DFT results

CeRu6B3 in P-6
functional: DFT (r2SCAN)
formation energy: -0.10 eV per atom